Simulation summary

LDA on r2SCAN+rVV10 geometries predicts that a free-standing (001) film of 6 cation layers cut from polar orthorhombic (Pca21) Hf0.5Zr0.5O2 (polar axis c, Hf and Zr in alternate planes, 1×2 cell, with 2 × (OH⁻ added on the positive face and H⁺ added on the negative face), doped with 1 La for Hf and 1 interstitial H per 53 Å² cell, dopants in the outermost cation layer at the polarization's negative face) (remark: the same calculation in r2SCAN+rVV10 missed its lab check; includes a lasting rearrangement of the host with the dopants in the middle) has a segregation energy E<sub>seg</sub> relative to the centre of the film (negative if favourable) of -1.929 eV per La.

one-shot HSE06 on r2SCAN+rVV10 orbitals and geometries predicts that a free-standing (101) film of 6 cation layers cut from tetragonal (P42/nmc) HfO2 (indexed on a 3.6 × 3.6 × 5.2 Å cell, 1×2 cell, bare, doped with 2 La for Hf and 1 O vacancy per 89 Å² cell, dopants in the outermost cation layer) (remark: the same calculation in r2SCAN+rVV10 missed its lab check; the doped film is only metastable; the doped film is only metastable with the dopants in the middle) has a segregation energy E<sub>seg</sub> relative to the centre of the film (negative if favourable) of -1.787 eV per La.